Calculated properties

Calculations on the reaction cyclo[C(CCH)CCHCHCHCH]* → cyclo[CCCHCHCHCH]* + CHC* on Ru(10-15) with rev-vdW-DF2 (remark: this method missed its lab check) yield an activation energy from the adsorbed reactant of 1.30 eV.
With r²SCAN+rVV10//rev-vdW-DF2, we obtain for CCHCHCHCHC(ads) → CHCHCHC(ads) + CHC(ads) on Mo(110) (remark: the same calculation in rev-vdW-DF2 missed its lab check) an activation energy from the adsorbed reactant of 0.49 eV.